First-principles data

According to r2SCAN+rVV10, LuTiO3 perovskite has a largest atomic moment of 0.65 μB, a magnetisation of 0.21 T and a lead of parallel spins over the best other order of 10 meV per magnetic atom.
According to PBE+U linear response, Monte Carlo, LiNi3FeO5 [Cm] (transition: Néel) has a Néel temperature by linear response of 255 K.
According to r2SCAN+U, Li7Co4O11 [P1] has a calculated least direct gap of 1.15 eV.
According to r2SCAN+U, Zr2V3F15 [P2/m] has a magnetic moment of 0.00 μB per atom.
According to DFT (r2SCAN), LaB7C [P-3m1] has a density of 4.55 g/cm³, an energy above competing phases of 204 meV/atom and a cohesive energy of 6.40 eV/atom.
At the DFT (r2SCAN) level, CaScSiB7 [Pmc2_1] shows a formation energy of -0.45 eV per atom.
At the vdW-DF3-opt2 level, KAgO [Cmme] shows a formation energy of -0.85 eV per atom.
At the r2SCAN+U level, NaMgMn2O4 [P-1] shows a density of 4.43 g/cm³ and an energy above competing phases of 31 meV/atom.
According to hybrid DFT (HSE06), Cu4SiS4 [P-43m] has a calculated band gap of 0.66 eV.
At the hybrid DFT (HSE06) level, Ca7Zr3Sb2O18 [P3] shows a calculated band gap of 5.57 eV.
At the DFT (r2SCAN) level, CePt4Al4 [Cmme] shows a density of 11.17 g/cm³, an energy above competing phases of 4 meV/atom, a cohesive energy of 5.69 eV/atom and a states at Fermi level of 0.52 per eV per atom.
According to DFT (r2SCAN), Mo2NiB2H [P4/mbm] has a magnetic moment of 0.00 μB per atom.
At the r2SCAN with independent particles and G0W0's gap, where absorption reaches 1 per μm level, YTh2SiN5 [Pna2_1] (gap: G0W0, wavelength: 589, thickness: 500) shows a photon energy at which absorption reaches 1 per μm of 3.16 eV.
According to HSEsol, KAuS2 [C2/m] has a magnetic moment of 0.00 μB per atom.
According to DFT (r2SCAN), MnVSe2 [Pnnm] has a volume of 19.2 Å³ per atom.
According to r2SCAN+rVV10, Li4TiS4 [I4_1/amd] (no spin) has a density of 2.03 g/cm³ and a cohesive energy of 4.03 eV/atom.
At the rev-vdW-DF2 level, Sn6As2Te3 [R-3m] shows a density of 6.42 g/cm³, an energy above competing phases of 19 meV/atom and a states at Fermi level of 0.13 per eV per atom.
At the DFT (PBE) level, Ag2BaS2 [P-3m1] shows a density of 5.68 g/cm³, an energy above competing phases of 40 meV/atom and a cohesive energy of 3.51 eV/atom.
According to r2SCAN+rVV10, Cs2PbBr2Cl4 [I4/mmm] has a calculated band gap of 1.01 eV.
According to DFT (PBE), Sr3Si2O7 [I4/mmm] has a density of 5.25 g/cm³, an energy above competing phases of 271 meV/atom and a cohesive energy of 5.73 eV/atom.
At the DFT (r2SCAN) level, U4BeSi3 [Pmmn] shows a density of 12.21 g/cm³, a cohesive energy of 5.24 eV/atom and a states at Fermi level of 0.80 per eV per atom.
According to hybrid DFT (HSE06), Ag2CdO2 [P4_12_12] has a calculated band gap of 1.12 eV.
At the DFT (r2SCAN) level, SrNbS2 [R-3m] shows a volume of 22.1 Å³ per atom.
According to r2SCAN+rVV10, GdCl2 [P6_3/mmc] has a calculated band gap of 0.89 eV.
At the r2SCAN+U+rVV10 level, MnO(OH) [P1] (remark: the magnetic order is undecided) shows a lead of parallel spins over the best other order of 0.0 meV per magnetic atom.
At the hybrid DFT (HSE06) level, K2CaY2S5 [R3m] shows a calculated least direct gap of 2.62 eV.
At the DFT (r2SCAN) level, LaNi5Sb3 [Cmcm] shows a density of 8.39 g/cm³, an energy above competing phases of 45 meV/atom, a cohesive energy of 4.29 eV/atom and a states at Fermi level of 0.64 per eV per atom.
At the PBE0 level, Lu4B2O9 [Cm] shows a volume of 11.3 Å³ per atom.
According to hybrid DFT (HSE06), CsNbSe3 [P63mc] has a calculated band gap of 0.52 eV.
At the DFT (r2SCAN) level, ZrNbNi2Ga2 [P-62m] shows a bulk modulus of 166 GPa.
At the r2SCAN+D4 level, HgIBr [Pca2_1] shows a magnetic moment of 0.00 μB per atom.
At the DFT (r2SCAN) level, YMgSi [Pnma] shows a magnetic moment of 0.16 μB per atom.